Simulation summary

- wurtzite GaN, Mn_Ga-P_N, charge +2, spin 1, about C3v symmetry, nucleus: Mn with 3 N at 1.80 Å and 1 P at 2.16 Å, part of the defect and with the most spin: HSE06 (remark: not checked against measurements) ⁵⁵Mn quadrupole coupling constant CQ 4.62 MHz, EFG asymmetry parameter η 0.00
- zinc-blende GaP (F-43m), Mn on Ga's site, charge 0, spin 2, about C3v symmetry, nucleus: Mn with 4 P at 2.40 to 2.42 Å, part of the defect and with the most spin: DD-PBE0 on HSE06 geometries (remark: not checked against measurements; rough, as it's sensitive to the k-mesh) ⁵⁵Mn quadrupole coupling constant CQ 41.0 MHz